Computed values

According to ωB97M-V/SMD//B3LYP-D4, the Si–N bond-breaking step in wet etching of silicon nitride by aqueous HF (Si(NH2)-NH at one corner of a Si4(NH)6 cage cluster, H at the others) (adduct-free direct pathway, 1 M etchant, 3 added explicit waters) (remark: this method missed its lab check) has a ΔE_el(separated reactants → reactant complex) of -60.4 kJ mol⁻¹, an electronic energy of the transition state relative to the separated reactants (Si-F forms and Si-N breaks) of -44.8 kJ/mol and an electronic energy of the post-reaction complex with respect to the separated reactants of -162.1 kJ mol⁻¹.
According to ωB97M-V/SMD//B3LYP-D4, the aqueous cleavage of the Si-N bond of Si(CH3)(OH)2-NHSiH3 (a cluster model of SiCN) by acid hydrolysis with H3O⁺ (3 further explicit waters, etchant at 1 mol/L, associative path) (remark: this method missed its lab check) has a ΔE_el(separated reactants → reactant complex) of -58.9 kJ mol⁻¹, an E_el(TS1, Si-O formation) − E_el(separated reactants) of -39.4 kJ mol⁻¹, an electronic energy of the adduct intermediate relative to the separated reactants of -55.9 kJ mol⁻¹, an E_elec(TS2, Si–N breaking and H transfer) − E_elec(separated reactants) of -37.2 kJ mol⁻¹ and an electronic energy of the post-reaction complex with respect to the separated reactants of -105.5 kJ mol⁻¹.
At the ωB97M-V/SMD//B3LYP-D4 level, the aqueous SiH3-NHSiH3 + H2O reaction assisted by H3PO4 (Si–N cleavage, cluster model of hydrogen-rich nitride or polysilazane) (1 M etchant, 3 more waters treated explicitly, associative channel) (remark: this method missed its lab check) shows a ΔE_el(separated reactants → reactant complex) of -18.8 kJ mol⁻¹, an E_el(TS1, Si-O formation) − E_el(separated reactants) of -15.8 kJ mol⁻¹, an electronic energy of the adduct intermediate relative to the separated reactants of -38.2 kJ mol⁻¹, an E_elec(TS2, Si–N breaking and H transfer) − E_elec(separated reactants) of -35.4 kJ mol⁻¹ and an electronic energy of the post-reaction complex with respect to the separated reactants of -77.4 kJ mol⁻¹.
According to ωB97M-V/SMD//B3LYP-D4, the aqueous cleavage of the Si-N bond of Si(NHSiH3)F2-NHSiH3 (a cluster model of silicon nitride) by HF2⁻ (3 further explicit waters, etchant at 1 mol/L, associative path) (remark: this method missed its lab check) has a ΔE_el(separated reactants → reactant complex) of -32.9 kJ mol⁻¹, an E_el(TS1, Si-F formation) − E_el(separated reactants) of -25.1 kJ mol⁻¹, an electronic energy of intermediate 1 (adduct) referenced to the infinitely separated reactants of -76.5 kJ mol⁻¹, an E_el(TS2, 2 H transfers) − E_el(separated reactants) of -47.6 kJ mol⁻¹, an electronic energy of the second intermediate (adduct) relative to the isolated reactants of -69.7 kJ mol⁻¹ and an electronic energy of TS3 (Si–F bond formation) relative to separated reactants of -52.4 kJ mol⁻¹.
At the ωB97M-V/SMD//B3LYP-D4 level, Si–O bond cleavage by aqueous HF2⁻ in the low-k organosilicate cluster model Si(CH3)2(OH)-OSi(OH)3 (adduct-free direct pathway, 1 M etchant, 3 added explicit waters) (remark: this method missed its lab check) shows a ΔE_el(separated reactants → reactant complex) of -73.9 kJ mol⁻¹, an electronic energy of the transition state relative to the separated reactants (Si-F forms, Si-O breaks and H transfer) of 19.2 kJ/mol and an electronic energy of the post-reaction complex with respect to the separated reactants of -69.0 kJ mol⁻¹.
According to ωB97M-V/SMD//B3LYP-D4, the aqueous cleavage of the Si-O bond of Si(SiH3)3-OH (a cluster model of silicon) by HF2⁻ (1 M etchant, 3 more waters treated explicitly, associative channel) (remark: this method missed its lab check) has a ΔE_el(separated reactants → reactant complex) of -36.6 kJ mol⁻¹, an electronic energy of TS1 (Si–F bond formation and 2 H transfers) relative to the separated reactants of -13.3 kJ mol⁻¹, an electronic energy of the adduct intermediate relative to the separated reactants of -24.2 kJ mol⁻¹, an E_elec(TS2, Si–O breaking and H transfer) − E_elec(separated reactants) of -22.2 kJ mol⁻¹ and an electronic energy of the post-reaction complex with respect to the separated reactants of -65.5 kJ mol⁻¹.
According to ωB97M-V/SMD//B3LYP-D4, the aqueous oxidation of the Si-H bond of Si(SiH3)2(OH)-H (a cluster model of silicon) by peracetic acid (3 further explicit waters, etchant at 1 mol/L, multistep oxidation) (remark: this method missed its lab check) has a ΔE_el(separated reactants → reactant complex) of -40.3 kJ mol⁻¹, an E_el(TS1, Si-O formation) − E_el(separated reactants) of 16.0 kJ mol⁻¹, an electronic energy of intermediate 1 (adduct) referenced to the infinitely separated reactants of 8.7 kJ mol⁻¹, an E_el(TS2, 2 H transfers) − E_el(separated reactants) of 12.2 kJ mol⁻¹, an electronic energy of the second intermediate (adduct) relative to the isolated reactants of -24.8 kJ mol⁻¹ and an electronic energy of the third transition state relative to the separated reactants (H-O forms, Si-H breaks, O-O breaks and 3 H transfers) of 46.1 kJ/mol.
At the ωB97M-V/SMD//B3LYP-D4 level, the aqueous cleavage of the Ta-O bond of TaO(OH)2-OTaO(OH)2 (a cluster model of Ta2O5) by HF2⁻ (3 further explicit waters, etchant at 1 mol/L, a path on which the metal first binds the new group) (remark: this method missed its lab check; includes the metal's uptake of water; the metal may hold too few waters; forms with a further bridge, which can be much lower, were left out) shows a ΔE_el(separated reactants → reactant complex) of -136.7 kJ mol⁻¹, an E_elec rel. to isolated reactants (TS1, Ta-F formation/H transfer) of -111.0 kJ mol⁻¹, an electronic energy of the 1st intermediate (target bond intact, non-water ligand added to the metal) minus the sum of the electronic energies of the isolated reactants of -184.0 kJ mol⁻¹, an electronic energy of the second transition state relative to the separated reactants (Ta-F forms and H transfer) of -165.0 kJ/mol, an electronic energy, with respect to the isolated reactants, of the second intermediate with the bond unbroken and a new group other than H2O bound to the metal centre of -241.8 kJ mol⁻¹ and an electronic energy of TS3 (2 H transfers) relative to the separated reactants of -177.1 kJ mol⁻¹.
At the ωB97M-V/SMD//B3LYP-D4 level, the aqueous cleavage of the Si-N bond of SiF3-NHSiH3 (a cluster model of silicon nitride) by water (helped by H2SO4) (3 further explicit waters, etchant at 1 mol/L, its parts already together, associative path) (remark: this method missed its lab check) shows a ΔE_el(separated reactants → reactant complex) of -26.6 kJ mol⁻¹, an E_el(TS1, Si-O formation) − E_el(separated reactants) of -21.2 kJ mol⁻¹, an electronic energy of intermediate 1 (adduct) referenced to the infinitely separated reactants of -39.8 kJ mol⁻¹, a second-step (H transfer) transition-state electronic energy relative to the reactants at infinite separation of -32.1 kJ mol⁻¹, an electronic energy of the second intermediate (adduct) relative to the isolated reactants of -45.1 kJ mol⁻¹ and an electronic energy of TS3 (Si–O bond formation) relative to separated reactants of -45.6 kJ mol⁻¹.
According to ωB97M-V/SMD//B3LYP-D4, the reaction of the OH⁻ anion with In(OH)2(H2O)–AsH2 (model compound for InAs) that cleaves the In–As linkage in water (hydrolytic pathway, 1 M etchant, 3 added explicit waters) (remark: this method missed its lab check; includes the metal's uptake of water; the metal may hold too few waters) has a ΔE_el(separated reactants → reactant complex) of -117.1 kJ mol⁻¹, an electronic energy of the intermediate relative to the separated reactants (with the bond broken and no new group other than water on the metal) of -18.2 kJ/mol, a second-step (H transfer) transition-state electronic energy relative to the reactants at infinite separation of 5.4 kJ mol⁻¹ and an electronic energy of the post-reaction complex with respect to the separated reactants of -52.6 kJ mol⁻¹.
According to ωB97M-V/SMD//B3LYP-D4, aqueous-phase Si–O bond scission in the SiO2 cluster model Si(OSiH3)F2-OSiH3 by HF in the presence of H3PO4 (with 3 extra water molecules treated explicitly, 1 mol L⁻¹ preassembled etchant, via an associative pathway) (remark: this method missed its lab check) has a ΔE_el(separated reactants → reactant complex) of -30.9 kJ mol⁻¹, an E_el(TS1, Si-F formation) − E_el(separated reactants) of -23.3 kJ mol⁻¹, an electronic energy of intermediate 1 (adduct) referenced to the infinitely separated reactants of -49.6 kJ mol⁻¹, a second-step (H transfer) transition-state electronic energy relative to the reactants at infinite separation of -27.1 kJ mol⁻¹, an electronic energy of the second intermediate (adduct) relative to the isolated reactants of -28.4 kJ mol⁻¹ and a relative electronic energy of TS3 (Si-O scission, separated reactants set to zero) of -21.6 kJ mol⁻¹.
According to ωB97M-V/SMD//B3LYP-D4, the aqueous cleavage of the Si-C bond of Si(OH)3-CH2SiH3 (a cluster model of SiC or SiCO) by NH2O⁻ (3 further explicit waters, etchant at 1 mol/L, associative path) (remark: this method missed its lab check) has a ΔE_el(separated reactants → reactant complex) of -88.8 kJ mol⁻¹, an E_el(TS1, Si-O formation) − E_el(separated reactants) of -45.5 kJ mol⁻¹, an electronic energy of the adduct intermediate relative to the separated reactants of -61.5 kJ mol⁻¹, an E_elec(TS2, Si–C breaking and H transfer) − E_elec(separated reactants) of 33.8 kJ mol⁻¹ and an electronic energy of the post-reaction complex with respect to the separated reactants of -153.2 kJ mol⁻¹.
According to ωB97M-V/SMD//B3LYP-D4, the aqueous cleavage of the B-O bond of [B(OH)F2-OSiH3]⁻ (a cluster model of borosilicate glass) by H3PO4 (dissociative reaction path, 1 M etchant, 3 added explicit waters) (remark: this method missed its lab check) has a ΔE_el(separated reactants → reactant complex) of -58.0 kJ mol⁻¹, an electronic energy of the first transition state relative to the separated reactants (B-O breaks and H transfer) of -2.1 kJ/mol, an electronic energy of the intermediate relative to the separated reactants (with the bond broken and nothing in its place) of -2.3 kJ/mol and an electronic energy of the post-reaction complex with respect to the separated reactants of -60.8 kJ mol⁻¹.
At the ωB97M-V/SMD//B3LYP-D4 level, the aqueous cleavage of the Si-O bond of Si(OH)3-OSiH3 (a cluster model of SiO2) by water (helped by F⁻) (3 further explicit waters, etchant at 1 mol/L, associative path) (remark: this method missed its lab check) shows a ΔE_el(separated reactants → reactant complex) of -67.4 kJ mol⁻¹, an E_elec rel. to isolated reactants (TS1, Si-O formation/H transfer) of -10.3 kJ mol⁻¹, an electronic energy of the adduct intermediate relative to the separated reactants of -18.2 kJ mol⁻¹, an E_elec(TS2, Si–O breaking and H transfer) − E_elec(separated reactants) of -4.8 kJ mol⁻¹ and an electronic energy of the post-reaction complex with respect to the separated reactants of -52.8 kJ mol⁻¹.
According to ωB97M-V/SMD//B3LYP-D4, cleavage by OH⁻ in water of the Si–N bond of a corner Si(OH)-NH unit in the silicon nitride cage cluster Si4(NH)6 with its remaining corners capped by H (1 M etchant, 3 more waters treated explicitly, associative channel) (remark: this method missed its lab check) has a ΔE_el(separated reactants → reactant complex) of -92.6 kJ mol⁻¹, an E_elec rel. to isolated reactants (TS1, Si-O formation/H transfer) of -31.4 kJ mol⁻¹, an electronic energy of the adduct intermediate relative to the separated reactants of -64.9 kJ mol⁻¹, a TS2 electronic energy referenced to the free reactants (Si-N bond-breaking step involving 2 H transfers) of -43.0 kJ mol⁻¹ and an electronic energy of the post-reaction complex with respect to the separated reactants of -166.7 kJ mol⁻¹.
According to ωB97M-V/SMD//B3LYP-D4, the aqueous cleavage of the Zr-O bond of Zr(OH)3-OZr(OH)3 (a cluster model of ZrO2) by H3PO4 (3 further explicit waters, etchant at 1 mol/L, a path on which the metal first binds the new group) (remark: this method missed its lab check; includes the metal's uptake of water; the metal may hold too few waters; forms with a further bridge, which can be much lower, were left out) has a ΔE_el(separated reactants → reactant complex) of -169.9 kJ mol⁻¹, an E_el(TS1, Zr-O formation) − E_el(separated reactants) of -158.8 kJ mol⁻¹, an electronic energy of the 1st intermediate (target bond intact, non-water ligand added to the metal) minus the sum of the electronic energies of the isolated reactants of -209.2 kJ mol⁻¹, an electronic energy change from the separated reactants to the second transition state, in which a new Zr–O bond is formed of -166.4 kJ mol⁻¹, an electronic energy, with respect to the isolated reactants, of the second intermediate with the bond unbroken and a new group other than H2O bound to the metal centre of -205.3 kJ mol⁻¹ and an electronic energy of TS3 (2 H transfers) relative to the separated reactants of -157.6 kJ mol⁻¹.
At the ωB97M-V/SMD//B3LYP-D4 level, the aqueous cleavage of the Si-O bond of Si(CH3)(OH)2-OSiH3 (a cluster model of a low-k organosilicate) by OH⁻ with N(CH3)4⁺ (3 further explicit waters, etchant at 1 mol/L, its parts already together, associative path) (remark: this method missed its lab check) shows a ΔE_el(separated reactants → reactant complex) of -82.7 kJ mol⁻¹, an E_el(TS1, Si-O formation) − E_el(separated reactants) of -34.2 kJ mol⁻¹, an electronic energy of the adduct intermediate relative to the separated reactants of -54.1 kJ mol⁻¹, an electronic energy of TS2 (Si-O bond cleavage) relative to the separated reactants of -43.1 kJ mol⁻¹ and an electronic energy of the post-reaction complex with respect to the separated reactants of -89.0 kJ mol⁻¹.
At the ωB97M-V/SMD//B3LYP-D4 level, the aqueous cleavage of the Si-O bond of SiF3-OSi(CH3)3 (a cluster model of a silylated oxide or low-k film) by HF with H3O⁺ (with 3 extra water molecules treated explicitly, 1 mol L⁻¹ preassembled etchant, via an associative pathway) (remark: this method missed its lab check) shows a ΔE_el(separated reactants → reactant complex) of -32.3 kJ mol⁻¹, an E_elec rel. to isolated reactants (TS1, Si-F formation/H transfer) of -22.9 kJ mol⁻¹, an electronic energy of intermediate 1 (adduct) referenced to the infinitely separated reactants of -49.5 kJ mol⁻¹, a second-step (H transfer) transition-state electronic energy relative to the reactants at infinite separation of -34.6 kJ mol⁻¹, an electronic energy of the second intermediate (adduct) relative to the isolated reactants of -46.0 kJ mol⁻¹ and an electronic energy of TS3 (Si–O bond formation) relative to separated reactants of -45.3 kJ mol⁻¹.
According to ωB97M-V/SMD//B3LYP-D4, the reaction in which HO2⁻ in water oxidizes the silicon–silicon bond of the Si model cluster Si(SiH3)2(OH)-SiH3 (1 further explicit water, etchant at 1 mol/L, multistep oxidation) (remark: this method missed its lab check; with so few waters the separated reactants lie too high, so the etchant seems too reactive) has a ΔE_el(separated reactants → reactant complex) of -70.6 kJ mol⁻¹, an E_el(TS1, Si-O formation) − E_el(separated reactants) of -44.7 kJ mol⁻¹, an electronic energy of the adduct intermediate relative to the separated reactants of -67.3 kJ mol⁻¹ and an electronic energy of the post-reaction complex with respect to the separated reactants of -592.6 kJ mol⁻¹.
According to ωB97M-V/SMD//B3LYP-D4, Ge–H bond scission by OH⁻(aq) in the SiGe model cluster Ge(SiH3)2F–H (1 M etchant, 3 more waters treated explicitly, associative channel) (remark: this method missed its lab check) has a ΔE_el(separated reactants → reactant complex) of -32.3 kJ mol⁻¹, an electronic energy of TS1 (Ge–O bond formation and 2 H transfers) relative to the separated reactants of -26.9 kJ mol⁻¹, an electronic energy of the adduct intermediate relative to the separated reactants of -82.0 kJ mol⁻¹, an electronic energy of the second transition state relative to the separated reactants (Ge-H breaks and 2 H transfers) of 32.5 kJ/mol and an electronic energy of the post-reaction complex with respect to the separated reactants of -73.0 kJ mol⁻¹.
According to ωB97M-V/SMD//B3LYP-D4, the attack of two HF molecules in water that cleaves the Si–O bond of SiF3-OSi(OH)3 (a molecular model of SiO2) (with 3 extra water molecules treated explicitly, 1 mol L⁻¹ preassembled etchant, via an associative pathway) (remark: this method missed its lab check) has a ΔE_el(separated reactants → reactant complex) of -43.8 kJ mol⁻¹, an E_elec rel. to isolated reactants (TS1, Si-F formation/H transfer) of -35.7 kJ mol⁻¹, an electronic energy of intermediate 1 (adduct) referenced to the infinitely separated reactants of -75.5 kJ mol⁻¹, an electronic energy of the second transition state relative to the separated reactants (Si-F forms and H transfer) of -48.4 kJ/mol, an electronic energy of the second intermediate (adduct) relative to the isolated reactants of -83.9 kJ mol⁻¹ and an electronic energy of the third transition state (hydrogen transfer) with respect to the separated reactants of -70.3 kJ mol⁻¹.
At the ωB97M-V/SMD//B3LYP-D4 level, the Si-N bond-breaking reaction in wet etching of silicon nitride by aqueous F⁻ (cluster model SiF3-NHSiH3) (1 M etchant, 3 more waters treated explicitly, associative channel) (remark: this method missed its lab check) shows a ΔE_el(separated reactants → reactant complex) of -35.4 kJ mol⁻¹, an electronic energy of intermediate 1 (adduct) referenced to the infinitely separated reactants of -105.5 kJ mol⁻¹, an electronic energy change from the separated reactants to the second transition state, in which a new Si–O bond is formed of -76.4 kJ mol⁻¹, an electronic energy of the second intermediate (adduct) relative to the isolated reactants of -83.9 kJ mol⁻¹, an electronic energy of TS3 (2 H transfers) relative to the separated reactants of -58.7 kJ mol⁻¹ and an electronic energy of INT3 (adduct) relative to the separated reactants of -139.7 kJ mol⁻¹.
According to ωB97M-V/SMD//B3LYP-D4, the aqueous cleavage of the Si-O bond of Si(OH)2-O in the ring Si(OH)2O(SiH2O)3 (a cluster model of SiO2) by HF2⁻ (1 M etchant, 3 more waters treated explicitly, associative channel) (remark: this method missed its lab check) has a ΔE_el(separated reactants → reactant complex) of -52.8 kJ mol⁻¹, an E_el(TS1, Si-F formation) − E_el(separated reactants) of -36.2 kJ mol⁻¹, an electronic energy of the adduct intermediate relative to the separated reactants of -52.2 kJ mol⁻¹, an E_elec(TS2, Si–O breaking and H transfer) − E_elec(separated reactants) of -35.2 kJ mol⁻¹ and an electronic energy of the post-reaction complex with respect to the separated reactants of -64.3 kJ mol⁻¹.
According to ωB97M-V/SMD//B3LYP-D4, attack by HF2⁻(aq) on the SiON model cluster Si(NHSiH3)(OSiH3)(OH)-NHSiH3 with rupture of the Si–N bond (1 M etchant, 3 more waters treated explicitly, associative channel) (remark: this method missed its lab check) has a ΔE_el(separated reactants → reactant complex) of -45.0 kJ mol⁻¹, an E_el(TS1, Si-F formation) − E_el(separated reactants) of -30.6 kJ mol⁻¹, an electronic energy of intermediate 1 (adduct) referenced to the infinitely separated reactants of -52.8 kJ mol⁻¹, an E_el(TS2, 2 H transfers) − E_el(separated reactants) of -38.8 kJ mol⁻¹, an electronic energy of the second intermediate (adduct) relative to the isolated reactants of -80.1 kJ mol⁻¹ and an electronic energy of INT3 (adduct) relative to the separated reactants of -80.3 kJ mol⁻¹.
At the ωB97M-V/SMD//B3LYP-D4 level, the aqueous cleavage of the Si-O bond of Si(NHSiH3)2(OH)-OSiH3 (a cluster model of silicon oxynitride) by H3PO4 (3 further explicit waters, etchant at 1 mol/L, associative path) (remark: this method missed its lab check) shows a ΔE_el(separated reactants → reactant complex) of -49.8 kJ mol⁻¹, an E_el(TS1, Si-O formation) − E_el(separated reactants) of -38.4 kJ mol⁻¹, an electronic energy of intermediate 1 (adduct) referenced to the infinitely separated reactants of -73.8 kJ mol⁻¹, a second-step (H transfer) transition-state electronic energy relative to the reactants at infinite separation of -41.5 kJ mol⁻¹, an electronic energy of the second intermediate (adduct) relative to the isolated reactants of -80.2 kJ mol⁻¹ and an electronic energy of TS3 (Si–O bond formation) relative to separated reactants of -50.7 kJ mol⁻¹.
According to ωB97M-V/SMD//B3LYP-D4, the aqueous silicon nitride etch step in which water breaks the Si-N bond of the model cluster Si(NH2)3-NHSiH3 with the help of F⁻ (1 M etchant, 3 more waters treated explicitly, associative channel) (remark: this method missed its lab check) has a ΔE_el(separated reactants → reactant complex) of -46.3 kJ mol⁻¹, an electronic energy of TS1 (Si–O bond formation and 2 H transfers) relative to the separated reactants of 29.6 kJ mol⁻¹, an electronic energy of intermediate 1 (adduct) referenced to the infinitely separated reactants of -56.7 kJ mol⁻¹, a second-step (H transfer) transition-state electronic energy relative to the reactants at infinite separation of -13.6 kJ mol⁻¹, an electronic energy of the second intermediate (adduct) relative to the isolated reactants of -23.2 kJ mol⁻¹ and an electronic energy of the third transition state (hydrogen transfer) with respect to the separated reactants of -20.8 kJ mol⁻¹.
According to ωB97M-V/SMD//B3LYP-D4, the aqueous cleavage of the Zr-N bond of Zr(OH)3-NHZr(OH)3 (a cluster model of the oxidised surface of a nitride of Zr) by H2O2 (keeping its O-O bond) (3 further explicit waters, etchant at 1 mol/L, a path on which the metal first binds the new group) (remark: this method missed its lab check; includes the metal's uptake of water; the metal may hold too few waters; forms with a further bridge, which can be much lower, were left out) has a ΔE_el(separated reactants → reactant complex) of -198.4 kJ mol⁻¹, an electronic energy of the 1st intermediate (target bond intact, non-water ligand added to the metal) minus the sum of the electronic energies of the isolated reactants of -205.6 kJ mol⁻¹, an E_el(TS2, 2 H transfers) − E_el(separated reactants) of -155.8 kJ mol⁻¹, an electronic energy, with respect to the isolated reactants, of the second intermediate with the bond unbroken and a new group other than H2O bound to the metal centre of -228.0 kJ mol⁻¹, an electronic energy of the third transition state relative to the separated reactants (Zr-O forms and H transfer) of -223.2 kJ/mol and an electronic energy of the third intermediate relative to the separated reactants (with the bond whole and a new group other than water on the metal) of -230.1 kJ/mol.
At the ωB97M-V/SMD//B3LYP-D4 level, the aqueous cleavage of the Hf-O bond of Hf(OH)3-OTi(OH)3 (a cluster model of doped or mixed HfO2) by HF2⁻ (3 extra explicit H2O, [etchant] = 1 M, incoming ligand coordinates to the metal first) (remark: this method missed its lab check; includes the metal's uptake of water; the metal may hold too few waters; forms with a further bridge, which can be much lower, were left out) shows a ΔE_el(separated reactants → reactant complex) of -100.3 kJ mol⁻¹, an electronic energy of the 1st intermediate (target bond intact, non-water ligand added to the metal) minus the sum of the electronic energies of the isolated reactants of -179.3 kJ mol⁻¹, an electronic energy change from the separated reactants to the second transition state, in which a new Hf–F bond is formed of -138.5 kJ mol⁻¹, an electronic energy, with respect to the isolated reactants, of the second intermediate with the bond unbroken and a new group other than H2O bound to the metal centre of -214.2 kJ mol⁻¹, an electronic energy of TS3 (3 H transfers) relative to the separated reactants of -139.9 kJ mol⁻¹ and an electronic energy of the third intermediate relative to the separated reactants (with the bond whole and a new group other than water on the metal) of -198.3 kJ/mol.
According to ωB97M-V/SMD//B3LYP-D4, the aqueous cleavage of the Si-H bond of Si(SiH3)(SnH3)(OH)-H (a cluster model of SiGeSn) by F⁻ (3 further explicit waters, etchant at 1 mol/L) (remark: this method missed its lab check) has a ΔE_el(separated reactants → reactant complex) of -49.1 kJ mol⁻¹ and an electronic energy of the post-reaction complex with respect to the separated reactants of -85.3 kJ mol⁻¹.
According to ωB97M-V/SMD//B3LYP-D4, the reaction of the NH2O⁻ anion with Si(OH)2F–OSi(OH)3 (model compound for SiO2) that cleaves the Si–O linkage in water (1 M etchant, 3 more waters treated explicitly, associative channel) (remark: this method missed its lab check) has a ΔE_el(separated reactants → reactant complex) of -127.7 kJ mol⁻¹, an E_elec rel. to isolated reactants (TS1, Si-O formation/H transfer) of -98.5 kJ mol⁻¹, an electronic energy of the adduct intermediate relative to the separated reactants of -136.3 kJ mol⁻¹, an electronic energy of TS2 (Si-O bond cleavage) relative to the separated reactants of -72.4 kJ mol⁻¹ and an electronic energy of the post-reaction complex with respect to the separated reactants of -107.2 kJ mol⁻¹.
At the ωB97M-V/SMD//B3LYP-D4 level, the reaction in water in which H2O2, acting with HCl, oxidizes the Si–Ge bond of Si(GeH3)(OH)2-GeH3 (a molecular model of SiGe) (+3 explicit H2O, [preassociated etchant] = 1 M, stepwise oxidation) (remark: this method missed its lab check) shows a ΔE_el(separated reactants → reactant complex) of -49.8 kJ mol⁻¹, an E_elec rel. to isolated reactants (TS1, Si-O formation/H transfer) of 2.3 kJ mol⁻¹, an electronic energy of the adduct intermediate relative to the separated reactants of -13.1 kJ mol⁻¹, an electronic energy of the second transition state relative to the separated reactants (Ge-O forms, Si-Ge breaks, O-O breaks and H transfer) of 41.2 kJ/mol and an electronic energy of the post-reaction complex with respect to the separated reactants of -529.9 kJ mol⁻¹.
At the ωB97M-V/SMD//B3LYP-D4 level, Ge-N cleavage by aqueous OH⁻ etchant on surface-oxidized Ge nitride (surface cluster model Ge(OH)3-NH2) (1 M etchant, 3 more waters treated explicitly, associative channel) (remark: this method missed its lab check) shows a ΔE_el(separated reactants → reactant complex) of -80.7 kJ mol⁻¹, an E_elec rel. to isolated reactants (TS1, Ge-O formation/H transfer) of -44.0 kJ mol⁻¹, an electronic energy of intermediate 1 (adduct) referenced to the infinitely separated reactants of -91.4 kJ mol⁻¹, a second-step (H transfer) transition-state electronic energy relative to the reactants at infinite separation of -60.2 kJ mol⁻¹, an electronic energy of the second intermediate (adduct) relative to the isolated reactants of -86.7 kJ mol⁻¹ and an electronic energy of the third transition state (hydrogen transfer) with respect to the separated reactants of -72.6 kJ mol⁻¹.